At the r2SCAN+rVV10 level, the reaction Te-O + H2O → Te-OH + H-O of one molecule with one Te-O bond in non-crystalline TeO2 (prior to exposure to the molecule, single site chosen for low TS energy: bond length 2.11 Å, attacked Te bound to 4 O, leaving O bound to 2 Te at 125° to the bond) (remark: a learned potential made the glass) shows a Bader effective charge of the Te being attacked of 2.29 e and an AIM charge on the departing oxygen atom of -1.20 e.